compound  symmetry  case  functional  remark  calculated minimum vertical band gap [eV]
bismuth scandate  Pnma, no. 62  uniaxial [100] strain of +1.5%  PBEsol  -  2.805
GeLi8O8Ti  Amm2, no. 38  in the unit cell of Li8SiGeO8  PBEsol0  -  7.103
tetragonal perovskite PTO  -  -  HSEsol  -  3.816
rhombohedral bismuth ferrite  -  +2.4% equibiaxial strain in (0001)  PBEsol  doubtful  1.033